First-principles data

Formula	Space group	Case	measured	Theory	Remark	Result
C6Al2Cl10N2S4	P-1	-2% [001] uniaxial strain	-	rVV10	doubtful	conduction-band effective mass 1.76 m₀
strontium ruthenium iron oxide SrRuFeO6	P-31c	-4.5% biaxial strain parallel to (0001), zero out-of-plane strain	-	PBEsol+DMFT	-	highest long-lived on-site d-electron moment in the paramagnetic (PM) phase 2.808 μB; largest unscreened (instantaneous) d-shell local moment 3.060 μB
Na2TlInBr4	Imma	-	-	DFT (r2SCAN)	-	formation energy per atom -1.40 eV/atom
Ru2CuAl	P4/mmm	-	-	DFT-LDA	-	volume 12.5 Å³ per atom
Fe13Ge3	Pm-3m	-	-	DFT-LDA	-	density of states within about 0.4 eV of the Fermi energy 1.021 states/eV per atom; spin polarization ratio near the Fermi energy -11.92 %; maximum spin magnetic moment on a single atom 2.396 μB
In2O3	C2/m	+1.5% biaxial strain in the (001) plane	unstrained In2O3 (Ia-3): band gap = 2.8 eV (indirect)	GW (G0W0 from r2SCAN)	-	calculated E_g 1.61 eV
Al6PSb5	Pmmm	at 4.5 GPa	-	hybrid DFT (HSE06)	-	density of states within about 0.4 eV of the Fermi energy 0.383 states/eV per atom
Sr2Ir2GeSi	P4mm	-	-	DFT (r2SCAN)	-	optical reflectance for 589 nm light 40.84 %; n(589 nm) 2.429; imaginary refractive index (589 nm) 2.160; n(193 nm) 1.568; imaginary refractive index (193 nm) 1.601
SbAl4PAs4	Imm2	at 2 GPa	-	DFT (r2SCAN)	-	lattice parameter a 3.980 Å; unit-cell edge length b 3.986 Å; lattice parameter c 29.76 Å; density ρ 3.941 g/cc; avg. NN distance r_NN 2.450 Å; minimum first-shell distance around Sb 2.768 Å
Al2BAs3	Imm2	+1.5% shear deformation between [001] and [100]	-	DFT (PBEsol)	doubtful	low-frequency dielectric constant 12.2
intermetallic Ru3Mo3Ni2	P4mm	-	-	hybrid DFT (HSE06)	-	lowest ω_opt(Γ) (< 0 if imaginary) 123.0 cm^-1
intermetallic TiFePb	P6_3/mmc	-	-	DFT (PBEsol)	not the ground state	density of states within about 0.2 eV of the Fermi energy 1.246 states/eV per atom; spin polarization ratio near the Fermi energy -44.28 %